DFT results

Q: What does r2SCAN+U give for alpha-Sr2Cu(BO3)2 (remark: with a line 89% as strong at 1295 cm⁻¹)?
A: The frequency of the strongest infrared line is 1181 cm⁻¹.

Task: estimate the r2SCAN+U result for NaCu(SO4)F (C2/c, #15) (remark: with a line 91% as strong at 1142 cm⁻¹).
Answer: frequency of the strongest infrared line 1107 cm⁻¹

Task: estimate the r2SCAN+U result for double perovskite La2MgMnO6 (remark: with a line 91% as strong at 580 cm⁻¹).
Answer: frequency of the strongest infrared line 379 cm⁻¹

Task: estimate the r2SCAN+D4 result for Sb4S3 (Pnma, #62) (remark: with a line 95% as strong at 334 cm⁻¹).
Answer: frequency of the strongest infrared line 283 cm⁻¹